Calculated properties

## C5H10Ag2N4S2 in #13
HSE results
theoretical band gap: 4.50 eV